First-principles data

BaSrCuO2Se in I4/mmm, no. 139 | DFT-HSE06 | D(E) averaged from about 0.4 eV below to about 0.4 eV above EF 0.218 states/eV per atom
CuPtSn8 in C222, no. 21 | DFT-r2SCAN | D(E) averaged from about 0.4 eV below to about 0.4 eV above EF 0.383 states/eV per atom | max. Γ phonon freq. (computed cell) 151.3 1/cm | alloy formation enthalpy from the Ccce parent compounds PtSn4 and CuSn4 7.687 meV per atom
CaZn2Ge2 in Fmmm | DFT-HSE06 | D(E) averaged from about 0.4 eV below to about 0.4 eV above EF 0.207 states/eV per atom | max. Γ phonon freq. (computed cell) 256.9 1/cm
ordered Mg2.5Cd0.5Zn2Sn in I4/mmm, no. 139, +0.8% (001) biaxial strain | DFT (LDA) | D(E) averaged from about 0.4 eV below to about 0.4 eV above EF 0.341 states/eV per atom